Calculated properties

Compound & Symmetry & Functional & Result \\
\hline
SrIn2TiF8 & P2/m & r2SCAN+U+rVV10 & electric field gradient (EFG) V$_{zz}$ at strontium nuclei 6.84 ×10²¹ V/m²; EFG asymmetry (Sr) 0.39; modulus of the strontium nuclear quadrupole coupling e²Qq/h 50.4 MHz; highest zero-field quadrupole resonance frequency of the Sr nuclei 8.30 MHz; electric field gradient (EFG) V$_{zz}$ at indium nuclei 7.80 ×10²¹ V/m²; EFG asymmetry (In) 0.30 \\
monoclinic Cd$_{2}$Br$_{3}$F & C2/m & r2SCAN+rVV10 & electric field gradient (EFG) V$_{zz}$ at fluorine nuclei -6.21 ×10²¹ V/m²; EFG asymmetry (F) 0.19 \\
Be3Mn4Ge3O12Se & P-43n & r2SCAN+U & electric field gradient (EFG) V$_{zz}$ at oxygen nuclei 8.29 ×10²¹ V/m²; EFG asymmetry (O) 0.69; modulus of the oxygen nuclear quadrupole coupling e²Qq/h 5.13 MHz; highest zero-field quadrupole resonance frequency of the O nuclei 1.43 MHz; electric field gradient (EFG) V$_{zz}$ at selenium nuclei 0.138 ×10²¹ V/m²; EFG asymmetry (Se) 0.02 \\
rhombohedral La$_{3}$Ru$_{2}$ & R$\bar{3}$c & r2SCAN & electric field gradient (EFG) V$_{zz}$ at lanthanum nuclei 3.19 ×10²¹ V/m²; EFG asymmetry (La) 0.28; modulus of the lanthanum nuclear quadrupole coupling e²Qq/h 15.9 MHz; highest zero-field quadrupole resonance frequency of the La nuclei 3.38 MHz; electric field gradient (EFG) V$_{zz}$ at ruthenium nuclei -5.97 ×10²¹ V/m²; EFG asymmetry (Ru) 0.00 \\